crystal & space group & system & functional & remark & result \\
\hline
HfZr2Zn3 & I4/mmm & I4/mmm order with 56% unlike pairs & optPBE-vdW & doubtful: it includes the strain energy of another functional's geometry & ΔE$_f$ -0.25 eV per atom \\
W$_3$Ta$_5$ & P4/mmm & - & EAM (force field) & - & mean atomic volume 17.1 A^3/atom \\
InAcOTe$_2$ & P4/nmm & - & r2SCAN meta-GGA & - & ΔE$_f$ -1.81 eV per atom \\
Sr$_4$Te$_3$ & R-3m & -2.4% uniaxial strain along [1-100] & HSE06 hybrid DFT & - & calculated band gap E$_g$ 0.00 eV \\